Computed values

Formula & System & Functional & Remark & Result \\
\hline
hydroxylated (-111) surface of monoclinic HfO$_{2}$ with 2.3 terminal and 2.3 bridging OH groups per nm² & C atom (in C6H15O3Si; bonded to 2 H, O and C; one of 3 alike) of the adsorbed product of the step O-H* + Si(OEt)4 → O-Si(OEt)3* + EtOH, coverage 0.76 per nm² & r2SCAN+rVV10 & the product may have lower forms & interatomic distance between bonded C and H atoms 1.09 angstrom; interatomic distance between bonded C and O atoms 1.44 angstrom; C–C bond length 1.51 angstrom; height along the surface normal, measured from the adsorbate-free slab's topmost heavy atom 1.4 angstrom \\
a-SiO$_{2}$ (4.1 OH/nm²) & reaction [C4H10O2Si]H* + MoCl5 → [C4H10O2Si]MoCl4* + HCl at a full inhibitor layer of butyltrihydroxysilane (bound by Si(nBu)(OH)3 + H* → SiC4H11O2* + H2O; 2.8 per nm²), 1.45 nm² cell & optB88-vdW//r2SCAN+rVV10 & not checked against measurements; an unconfirmed saddle; one patch of a glass that a learned potential made; the slab has a lower form & saddle-point energy relative to the isolated reactants -0.28 eV; energy barrier with respect to the adsorbed state 0.95 eV \\
amorphous InGaZnO$_{4}$ (a-InGaZnO$_{4}$) & Ga atom (bonded to 4 O; 2.69 Å from the defect) at interstitial H (charge -1; as a hydroxyl; nearest metals Zn at 2.6 Å, Ga at 2.7 Å, In at 2.7 Å, Zn at 2.8 Å and Ga at 2.8 Å) & DFT-r2SCAN & such values missed their lab check; a learned potential made the glass; metals trap two of the electrons, and in HSE06 such forms are almost never as stable as charge +1 & C_Q(⁷¹Ga) -16.4 MHz; asymmetry parameter of the nuclear quadrupole interaction 0.79 \\
cleavage of hydrogen from surface-bound CHOH, with HCO and H both staying adsorbed, on NbSi$_{2}$(10-12) terminated by silicon & - & harmonic transition-state theory on RPBE//rev-vdW-DF2 & the surface itself rearranges & 200 °C forward rate constant, log10(k/s⁻¹) 9.3; 300 °C forward rate constant, log10(k/s⁻¹) 10.0; 400 °C forward rate constant, log10(k/s⁻¹) 10.5; log10 k$_{b}$ (s⁻¹ per site, unit coverages) at 300 °C 3.7 \\
Al2O3 on In0.5Ga0.5As(110) & O atom (bonded to 2 Al at 1.79 to 1.82 Å and 1 Ga at 2.02 Å; 0.6 Å into the amorphous Al2O3 from the interface) in a stack & HSE06 ΔSCF & atoms' shifts narrowly missed their lab check; one small model of the interface; the alloy is an ordered stand-in & ΔE$_{B}$(O 1s) referenced to the average line position inside the a-Al$_{2}$O$_{3}$ layer -0.79 eV \\
amorphous In-Zn-O with In:Zn = 1:1 & Zn atom (bonded to 4 O at 1.87 to 2.17 Å), defect-free, quenched sample 4 & r2SCAN with semicore states & such values missed their lab check; a learned potential made the glass; the sign means little, as η is near 1 & electric quadrupole interaction constant C_Q(⁶⁷Zn) 23.8 MHz \\
bare GaN(10-10) & C atom (in C5H7O2; bonded to 3 H and C; one of 2 alike) of reacted acetylacetone (enol) (split into C5H7O2 (on Ga) and H (on N)), coverage 1.01 per nm² & PBEsol ΔSCF on r2SCAN+rVV10 geometries & its lab check passed, but had no case like this; other products may be lower & C 1s binding energy (referenced to the vacuum level of the adsorbate-free surface, calibrated to one measured line) 289.97 eV \\
the reaction CH3CH2OH* → CH3CH2O* + H* on Rh(111) precovered with 9.9 CO per nm² & 1.01 nm² cell & rev-vdW-DF2 & not checked against measurements & ΔE of reaction with adsorbates at infinite separation 0.53 eV \\
shorted Hf$_{0.5}$Zr$_{0.5}$O$_{2}$ FeCAP (Pca21 phase, (001) orientation) with RuAl(110) on both sides & 8 cation planes thick, ordered alloy, CsCl-type RuAl strained to fit the film, abrupt single-domain model, polarization counted from cubic fluorite, polarized from bottom to top, with one O moved from the film's outermost layer into the electrode at the bottom interface, one per 79 Å², neutral cell & r2SCAN+rVV10 & not checked against measurements & number of electrons accepted from the defect by the atoms of the bottom electrode itself, from Bader charge analysis -0.58; excess Bader electron count due to the defect, summed over the top electrode's own atoms 0.21; Bader charge of the moved O -1.42 e; depth of the moved O past the electrode's first metal plane 0.88 Å \\
the gas-phase ligand exchange NbBr5 + Al(C2H5)3 → Nb(C2H5)Br4 + Al(C2H5)2Br & - & PBE0-D3(BJ)//ωB97X-D3(BJ) & not checked against measurements & singlet TS enthalpy at 298 K with respect to the isolated reactants (step 2 of 2) -67.2 kJ mol⁻¹ \\
bare RuAl (110) substrate & surface Al atom (bonded to 6 Ru and 4 Al, and to Ru of the adsorbate; level with the adsorbate-free surface's top heavy atom; one of 2 alike) beside reacted (benzene)(1,3-cyclohexadiene)ruthenium (split into C12H13Ru (on Al and Ru) and H (on Ru)), coverage 1.00 per nm² & RPBE ΔSCF on r2SCAN+rVV10 geometries & its lab check passed, but had no case like this; its calibration, in a metal, may not carry over; other products may be lower & aluminum 2p3/2 electron binding energy below the Fermi level after calibration against a single experimental peak 72.00 eV \\
3C polytype of SiC (F-43m) with germanium substituting for 3.7% of the carbon at a dopant density of 1.8×10²¹ cm⁻³ & periodic array of neutral dopants, at the undoped r2SCAN lattice, no spin-orbit coupling & DFT-r2SCAN & not checked against measurements; the valence band edge is ill-defined & calculated center of gravity of the in-gap impurity band relative to the valence-band maximum 0.46 eV; calculated lower edge of the in-gap impurity band relative to the VBM 0.07 eV; calculated upper limit of the impurity-induced band of gap states above the valence band maximum (VBM) 0.80 eV; electron filling of the in-gap dopant band 100 %; fraction of the in-gap impurity band localized on Ge 27 %; weight on the first coordination shell of Ge of the impurity band (IB) within the bandgap 19 % \\
amorphous In-Ga-O with In:Ga = 3:1 & O atom (bonded to 4 In; 2.87 Å from the defect) at an O vacancy holding one H (charge +1; as H on metal; the missing O was bonded to 4 In; nearest metals In at 2.1 Å, In at 2.2 Å, In at 2.3 Å, In at 3.0 Å and Ga at 3.3 Å) & LAK on r2SCAN geometries & such values missed their lab check; a learned potential made the glass & ¹⁷O NMR quadrupolar coupling parameter C_Q 2.49 MHz \\
polar orthorhombic (Pca21) HfO2 with Nd on 6.25% of the cation sites and compensating vacancies on 1.56% of the O sites & (001) film at +2% biaxial strain, one quasi-random Hf30Nd2O63 cell, single domain, axis 1 the long one and 3 along the polarization as counted from fluorite & r2SCAN+rVV10 & not checked against measurements & effective piezoelectric coefficient d$_{33}$,f of a clamped film along the film normal -6.24 pm/V \\
B substituting for Si at the coincidence interface of tetragonal WSi2(110) with N-terminated TiN(111) & most stable site, one solute atom per 0.71 nm², matched at 4:9 surface cells, rotated by 0.2°, TiN strained by 1.2% and 0.4% & DFT-r2SCAN & an idealized interface, with no sites tried inside the TiN & solute-to-nearest-N distance for the B solute 1.35 angstrom; Bader charge of the B solute 0.86 e; magnetic moment of the B solute (Hirshfeld) 0.00 μB; V$_{Vor}$(B solute) 16.5 Å3 \\
otherwise hydrogen-terminated silicon (001)-(2×1) with one phosphorus atom in the nearest equivalent top site not bonded to the reaction site & reaction Si2H6(g) → SiH3* + SiH3* (dissociative adsorption) at the two atoms of one dimer (bare Si and bare Si), no H on P, 2.36 nm² cell & transition-state theory on rev-vdW-DF2//r2SCAN+rVV10 & r2SCAN+rVV10 missed its lab check on barriers & log10 of the number of barrier crossings per second per free site from the gas at 1 Torr, 400 °C 1.3; log10 of the number of barrier crossings per second per free site from the gas at 1 Torr, 600 °C 1.6; log10 of the number of barrier crossings per second per free site from the gas at 1 Torr, 800 °C 1.8; log10 of the number of barrier crossings per second per free site from the gas at 1 Torr, 1000 °C 1.9; log10 k$_{ads}$→TS (k in s⁻¹) at 400 °C 9.1; log10 k$_{ads}$→TS (k in s⁻¹) at 600 °C 10.0 \\
neutral Cu atom interacting with a neutral Tc atom in vacuum & lowest electronic state found, spin-unrestricted & scalar-relativistic r2SCAN & - & S² expectation value at an internuclear distance of 0.7 Å 2.02; S² expectation value at an internuclear distance of 0.8 Å 2.02; S² expectation value at an internuclear distance of 0.9 Å 2.03; S² expectation value at an internuclear distance of 1 Å 2.05; S² expectation value at an internuclear distance of 1.1 Å 2.04; S² expectation value at an internuclear distance of 1.2 Å 2.03 \\
the third transition state in the aqueous cleavage of the Si-N bond of Si(NH2)3-NHSi(OH)3 (a cluster model of silicon nitride) by water (helped by H3PO4) & 3 further explicit waters, etchant at 1 mol/L, associative path; at this point: 2 H transfers & B3LYP-D4/C-PCM & - & Si-N bond distance (bond to the leaving group) 1.710 angstrom; magnitude of the imaginary wavenumber 1238 cm⁻¹ \\
4H-silicon carbide & Mn-on-Si substitution (MnSi), 4H polytype, charge -2, spin 5/2, on the hexagonal site of Si, about C3v symmetry & r2SCAN on HSE06 geometries & - & total spin-up minus spin-down population of the C atoms 0.44 electrons; total spin-up minus spin-down population of the Mn atoms 4.18 electrons; total spin-up minus spin-down population of the Si atoms 0.37 electrons \\
amorphous SiOCN (hydrogen content 11 at.%, cell composition Si$_{40}$O$_{40}$N$_{18}$C$_{10}$H$_{14}$) & one Xe atom & transition-state theory on rev-vdW-DF2 on r2SCAN+rVV10 geometries & not checked against measurements; the glass is a bond-switching model; may hold only below about 10^4 Pa; uncertain by an order of magnitude or more; a real film may be far more permeable & log10 of the permeability coefficient in mol/(m·s·Pa) at infinite dilution and 25 °C, median over 5 simulation cells -57.2 \\
amorphous Si$_{2}$N$_{2}$O substrate exposing 1.7 NH$_{2}$, 3.4 OH and 3.4 NH sites per square nanometer & reaction O-H* + Ge2H6 → O-GeH3* + GeH4, 1.18 nm² cell & r2SCAN+rVV10 & this method missed its lab check on barriers; a lower path may exist; its edge-sharing tetrahedra may be unusually reactive; one patch of a glass that a learned potential made; the saddle may be that of another motion; the slab has a lower form & energy barrier with respect to the adsorbed state 1.76 eV; saddle-point energy relative to the isolated reactants 1.29 eV \\
H⁺ fragment ion production via e⁻ + RhHCl → RhCl + H⁺ + 2e⁻ in the gas phase & - & B2GP-PLYP-D3(BJ)//ωB97X-D3(BJ) & not checked against measurements & thermodynamic energy threshold E$_{thr}$ at 0 K 16.03 eV \\
amorphous In-Zn-O with In:Zn = 1:5 & O atom (bonded to 4 Zn at 1.92 to 2.02 Å) (the lower in coupling of 2 such), defect-free, quenched sample 2 & LAK on r2SCAN geometries & such values missed their lab check; a learned potential made the glass & ¹⁷O NMR quadrupolar coupling parameter C_Q -2.47 MHz \\
neutral Sn atom interacting with a neutral Sb atom in vacuum & lowest electronic state found, spin-unrestricted & scalar-relativistic r2SCAN & - & net number of unpaired spins at a separation of 2.4 Å 1 \\